Calculated properties

(100)-oriented sodium trifluorocuprate surface in Pnma, 11.1 Å thick film | r2SCAN meta-GGA (remark: doubtful: two programs disagree under PBEsol) | largest local magnetic moment (spin contribution): 0.783 μ_B
CoFe₄Si, (101) thin film, about 11 Å thick, orientation given in the ordered crystal's axes, with manganese in place of the outermost iron | r2SCAN meta-GGA | density of states within about 0.2 eV of the Fermi energy: 0.474 states/eV per atom | spin polarization around the Fermi energy: -29.89 % | largest local magnetic moment (spin contribution): 3.986 μ_B
potassium dioxodithiomolybdate in C2/c, neutral oxygen-site vacancy (V_O), 28-atom supercell, elemental reference states | AM05 (remark: doubtful: it includes the strain energy of another functional's geometry) | defect formation energy: 4.51 eV
SnAsSe₃ in R3m | r2SCAN+D3(BJ) | density of states within about 0.2 eV of the Fermi energy: 0.481 states/eV per atom
LuPo in Fm-3m, (110) surface, 10.9 Å film | r2SCAN+SOC | density of states within about 0.2 eV of the Fermi energy: 0.881 states/eV per atom
TaBiSn₂O₆ in R3, aluminum-on-tin substitution (Al_Sn) (site 2 of 2), 1 in every 8 substituted | r2SCAN+rVV10 | energy of substitution: -1.41 eV
(111)-oriented Ni₆BSn₂ surface in Fm-3m, 17.4 Å thick film | vdW-DF3-opt1 | density of states within about 0.2 eV of the Fermi energy: 0.675 states/eV per atom
(110)-oriented Zn₃Zr₂Hf surface in P4/mmm, 7.0 Å thick film | HSE06 hybrid DFT | density of states within about 0.2 eV of the Fermi energy: 0.735 states/eV per atom